First-principles data

r2SCAN ΔSCF on r2SCAN+rVV10 geometries predicts that a surface Hf atom (bonded to 6 O, and to N of the adsorbate; 1.1 Å below the adsorbate-free surface's top heavy atom) beside intact adsorbed pyridine on hydroxylated monoclinic HfO<sub>2</sub>(001) surface (7.6 bridging OH/nm²) (adsorption density 0.95 nm⁻²) (remark: its lab check passed, but had no case like this; its calibration, in a metal, may not carry over; less sure for a transition metal in a compound) has a Hf 4f7/2 core-level binding energy (CLBE, from the surface's pre-adsorption vacuum level, aligned to one measured peak) of 21.32 eV. G0W0@ωB97X-D3(BJ)//ωB97X-D3(BJ) predicts that gaseous TeCl4 (name: tellurium tetrachloride) (remark: not checked against measurements) has an E<sub>B</sub> of occupied level 2 (numbered from the HOMO, degenerate levels grouped) of 11.3 eV, an E<sub>B</sub> of occupied level 3 (numbered from the HOMO, degenerate levels grouped) of 11.6 eV, an E<sub>B</sub> of occupied level 4 (numbered from the HOMO, degenerate levels grouped) of 12.8 eV, an E<sub>B</sub> of occupied level 5 (numbered from the HOMO, degenerate levels grouped) of 13.0 eV, an E<sub>B</sub> of occupied level 6 (numbered from the HOMO, degenerate levels grouped) of 13.3 eV and an E<sub>B</sub> of occupied level 7 (numbered from the HOMO, degenerate levels grouped) of 15.0 eV. r2SCAN on r2SCAN+rVV10 geometries predicts that the adsorbed product of the step O-TiCl3* + H2O → O-TiCl2(OH)* + HCl (earlier: TiCl4 binds at O-H and loses Cl as HCl) on hydroxylated anatase TiO2(001), with 4.7 terminal OH per nm² (coverage 0.78 per nm²) (remark: the real surface's full reconstruction is left out; the product may have lower forms) has an E<sub>vac</sub>(with adsorbate) − E<sub>vac</sub>(without adsorbate) of 0.02 eV. HSE06 on r2SCAN geometries gives an H atom (neighbours Ga at 1.56 Å (which has 3 O); nearest O at 2.73 and 2.87 Å) at an O vacancy holding one H (charge 0; as H on metal; the missing O was bonded to 1 In and 2 Ga; nearest metals Ga at 1.8 Å, Ga at 2.3 Å, Ga at 3.1 Å, In at 3.4 Å and Ga at 3.5 Å) in amorphous multicomponent oxide with In, Ga and Zn cations in a mole ratio of 1:2:1 (remark: a learned potential made the glass; this form is never the stable one in HSE06) a local s spin magnetization inside the PAW sphere of 0.003 electrons. PBEsol predicts that the band of the Ti-Cl stretch of Cl bonded to Ti (mixed with the symmetric Ru-Ti stretch of Ti bonded to Cl and three Ru; one mode per cell) at the reacting site after the step TiCl2* → TiCl* + Cl* (earlier: TiCl4 dissociates at its bond to Cl, then the fragment gives Cl to the face) on clean Ru(0001) (simulation cell of 1.0 nm²) (remark: not checked against measurements; the product may have lower forms) has an infrared intensity per cell for polarization perpendicular to the surface of 59 km/mol. r2SCAN+rVV10 gives the etch step (*Cl)(*PCl)GaCl2 → the surface without it + GaCl3(g) (GaCl3 leaving; once the site has reacted with 3 Cl2) on bare GaP(110) surface (cell area 1.25 nm²) (remark: not checked against measurements) a ΔE to the separated products of 1.26 eV. RPBE on rescaled r2SCAN geometries predicts that decohesion at a (111) layer of germanium atoms substituting for iridium in cubic Ir [Fm-3m, cubic] (Ge areal density 3.91 nm⁻², i.e. 1 per 4 in-plane primitive cells, uncharged cell, interlayer spacing 2.22 Å at the cut) (remark: the same calculation in r2SCAN missed its lab check) has an E<sub>seg</sub> per Ge atom (bulk → relaxed cleavage surface, negative values weaken cohesion) of -1.05 eV and a change in relaxed work of separation ΔW<sub>sep</sub>/W<sub>sep</sub>,0 relative to the pure crystal of -15.5 %. r2SCAN molecular dynamics gives the Si primary knock-on atom (PKA) in hexagonal SiC [P6<sub>3</sub>mc, hexagonal] (4H, one of the inequivalent sites, 4 bonds to C, 192-atom cell, T = 0 K, recoil ~3° off [000-1], 68° off the vector to a bonded neighbor, impact parameter b = 0.2 Å for C lying 3.1 Å ahead) a peak displacement of the struck atom (81 eV recoil) of 3.42 Å and a peak displacement of the struck atom (88.7 eV recoil) of 6.10 Å.